First-principles data

compound  case  functional  remark  ¹⁷O quadrupole coupling C_Q (eQV_zz/h) [MHz]  quadrupole asymmetry parameter η
low-density amorphous structure of InGaZnO₄ at 4.75 grams per cubic centimetre  O atom (bonded to 2 In and 1 Zn at 1.94 to 2.11 Å), defect-free quenched configuration #3  DFT-r2SCAN  such values missed their lab check; a learned potential made the glass; the sign means little, as η is near 1  5.12  1